Computed values

With HSE06 ΔSCF on r²SCAN+rVV10 geometries, we obtain for a C atom (bonded to O and 2 C, and to N of the surface) of intact adsorbed hexafluoroacetylacetone (enol) on bare GaN(10-10) (coverage 1.01 per nm²) (remark: not checked against measurements; at best metastable, as a reacted form is lower) a core-level C 1s binding-energy shift (relative to C bonded to O and 2 C in gaseous Hhfac, 1.23, 1.43 and 1.54 Å from its heavy neighbours) of -1.77 eV.
With LDA on r²SCAN+rVV10 geometries, we obtain for an unsupported 6-cation-layer (001) slab cleaved from ferroelectric o-ZrO2 (Pca21) (polar axis ∥ c, per 1×2 cell of 53 Å²: 2 OH⁻ on the positive face, 2 H⁺ on the negative face, 2 Ga-for-Zr substitutions, 1 O vacancy, with Ga in the surface cation layer at the positive end of the polarization) (remark: the same calculation in r2SCAN+rVV10 missed its lab check; includes a lasting rearrangement of the host; the doped film is only metastable with the dopants in the middle; includes a rearrangement of a face with the dopants in the middle) a segregation energy from the film's middle (negative if favorable) of -0.696 eV per Ga.